Simulation summary

r2SCAN+rVV10 predicts that F-43m GaN(110) on P-43m Cu3VSe4(110) has a shortest distance across of 1.95 Å. r2SCAN+rVV10 predicts that Cmcm Ca3VN3(010) on P41212 SiO2(101) has a shortest distance across of 2.00 Å and an interface dipole of -3.99 eV. r2SCAN+rVV10 gives the cubic TiIr3(100)/triclinic CaGe2O5(010) interface a shortest distance across of 1.93 Å and an interface dipole of 0.09 eV. r2SCAN+rVV10 gives the hexagonal Ti2AlC(0001)/orthorhombic GeAsSe(001) interface a shortest distance across of 2.45 Å and an interface dipole of -0.27 eV. r2SCAN+rVV10 predicts that the cubic CoSi(100)/orthorhombic YGe3(010) interface has a shortest distance across of 2.34 Å and a contact potential of -0.42 eV. r2SCAN+rVV10 predicts that P42/n Hf3Ge(100) on I41/a CaWO4(001) has a shortest distance across of 2.05 Å and an interface dipole of 0.17 eV. r2SCAN+rVV10 gives the cubic HoTl(110)/cubic MnO(100) interface a shortest distance across of 2.22 Å and an interface dipole of 1.39 eV. r2SCAN+rVV10 gives the hexagonal InN(10-10)/SiO2(110) (I-42d) interface a shortest distance across of 1.70 Å. r2SCAN+rVV10 gives the cubic Ni3Ge(110)/orthorhombic GeSe(100) interface a shortest distance across of 2.24 Å and an interface dipole of 0.49 eV. r2SCAN+rVV10 gives the fluorite-type DyH2(111)/hexagonal AlN(10-10) interface a shortest distance across of 1.66 Å and an interface dipole of 0.03 eV. r2SCAN+rVV10 predicts that I4/mcm Hf2Si(211) on F-43m GaN(110) has a shortest distance across of 1.82 Å and an interface dipole of -0.02 eV. r2SCAN+rVV10 gives Pm-3m AuZn(110) on R-3m B6As(10-11) a shortest distance across of 2.21 Å and an interface dipole of -0.55 eV.